compound; space group; case; theory; remark; result
monoclinic Al5As3S3; P21; -; r²SCAN+rVV10; -; "volumetric mass density 3.04 g/cc; decomposition energy (negative if stable) 34 meV atom⁻¹; cohesive energy E_c 4.25 eV/atom"
orthorhombic CsCdAl2As3; Ama2; -; r²SCAN; -; "shear modulus 22 GPa; Young's modulus of elasticity 58 GPa"
Co2NiPt4Cu2; P-3m1; -; r²SCAN; -; "maximum on-site magnetic moment 2.15 Bohr magnetons; magnetization 0.00 T; unsigned degree of spin polarisation at E_F 0.00 %; energy of the lowest non-ferromagnetic order relative to the ferromagnetic state -9 meV per magnetic atom"
tetragonal La15Pt44B16; P4; -; r²SCAN; -; magnetic moment per atom 0.00 Bohr magnetons per atom
monoclinic Hf15Ti47TaSi; Pm; compare: mixture; DFT-LDA; -; computed Kohn–Sham gap in the local-density approximation (LDA) 0.00 eV
orthorhombic LaCeLuPN5; Fmmm; -; r²SCAN; -; bulk modulus K 178 GPa
NbCuSi; Pnma; interstitial O; r²SCAN; -; "E_bind (single O interstitial) 0.60 eV; V(host + one O atom) − V(host) 9.3 Å3; change in total magnetic moment of the cell on adding one O atom 0.00 Bohr magnetons"
tetragonal SrTeSe2; P-421m; -; r²SCAN+rVV10; -; cell volume per atom 27.2 Å3/atom
monoclinic CaYNiGa3; Cm; -; r²SCAN; -; bulk modulus K 74 GPa
Ba3Mg2; R-3; -; r²SCAN; -; magnetic moment per atom 0.03 Bohr magnetons per atom
trigonal Ba2Zr2Al7Pb; P-3m1; -; r²SCAN; -; magnetic moment per atom 0.00 Bohr magnetons per atom
hexagonal Ba2AgPb2AsTe3; P-6m2; -; r²SCAN+rVV10; -; bulk modulus K 44 GPa
tetragonal CsHgBr2Cl; P4/mmm; -; r²SCAN+rVV10; -; bulk modulus K 33 GPa
orthorhombic MoFe9Sb3; Ama2; -; r²SCAN; the magnetic order is undecided; "maximum on-site magnetic moment 2.89 Bohr magnetons; magnetization 1.27 T; unsigned degree of spin polarisation at E_F 21 %; energy of the lowest non-ferromagnetic order relative to the ferromagnetic state 4 meV per magnetic atom"
tetragonal Ba4SiTe2; I-42d; -; HSE; -; "computed min. direct gap 1.02 eV; computed band gap in the presence of spin-orbit coupling 1.00 eV"
tetragonal NdCoSiF; P4/nmm; -; r²SCAN; -; bulk modulus K 127 GPa